With DFT (r2SCAN), we obtain for tetragonal YScInN3 (I4mm) a cell volume per atom of 13 Å³ per atom. With MACE-MPA-0 (machine-learned potential), we obtain for orthorhombic SrZrAg2Ga2 (Imm2) an E_form of -0.3 eV/atom. Calculations on a bismuth substitutional on germanium in trigonal GeSi4C (P3m1) (at a (0001) biaxial strain of -2% (ordered structure's axes), site fraction 1/4) with PET-OMat-S (machine-learned potential) yield a substitution energy of 2.2 eV. Calculations on In2Si2O7 (C2/m) with SCAN yield a calculated widest DOS gap near the Fermi level EF of 3.283 eV and a calculated energy separation between the highest filled and lowest empty states of 3.283 eV. With DFT-LDA, we obtain for hexagonal ZrCl3 (P6_3/mcm) (remark: doubtful) a mean density of states in a window of roughly ±0.4 eV centred on EF of 0.706 states/eV per atom. With DFT (PBEsol), we obtain for a 2D sheet of Sn3Se2S2O2 an electron affinity χ of 4.7 eV. Calculations on the neutral hydrogen interstitial in orthorhombic GeSi2 (Imm2) (supercell of 30 atoms, under silicon-rich conditions) with SCAN (remark: doubtful: it includes the strain energy of another functional's geometry) yield an E_form of 1.7 eV. With PBE+U, we obtain for orthorhombic WTi3O8 (Cmmm) a maximum site-projected spin moment of 0.627 Bohr magnetons. With DFT (PBEsol), we obtain for a slab cut parallel to the (001) plane of HfO2 (t ≈ 8 Å, outermost Hf atoms replaced with Si) an electron affinity χ of 3.9 eV. With DFT-LDA, we obtain for a sheet of WMoSe4 (Pmmn) (4 layers) a directional harmonic mean hole mass ⟨1/mh*⟩⁻¹ of 0.902 mₑ. Calculations on the orthorhombic AgCuAu2Sn2 (100) surface (Immm) (film thickness 8.1 Å) with PW91 yield a mean density of states in a window of roughly ±0.2 eV centred on EF of 0.314 states/eV per atom. Calculations on a slab cut parallel to the (111) plane of Ru (t ≈ 13 Å, outermost Ru atoms replaced with Rh) with DFT (PBEsol) yield a mean density of states in a window of roughly ±0.2 eV centred on EF of 1.136 states/eV per atom.